formula  symmetry  case  theory  heat of solution of Se on C's site [eV]  heat of solution of Se on C's site at saturation [eV]  change of volume by one atom of Se on C's site [Å³]
rock-salt NbC  Fm-3m  dilute Se solute  r2SCAN  2.64  3.65  14.3
hexagonal vanadium aluminum carbide (V12Al3C8)  P63/mcm  selenium dissolved at low concentration  r2SCAN  2.92  4.81  14.4
ZrTa5C6  C2/m  dilute Se solute  r2SCAN  2.61  4.10  14.6
rhombohedral titanium molybdenum carbide (TiMoC2)  R-3m  selenium dissolved at low concentration  r2SCAN  1.47  2.59  15.6
rhombohedral hafnium niobium carbide (Hf4NbC5)  R-3m  selenium dissolved at low concentration  r2SCAN  1.12  2.47  15.3
orthorhombic hafnium aluminum carbide (Hf4AlC2)  Cmcm  selenium dissolved at low concentration  r2SCAN  -1.66  1.13  14.6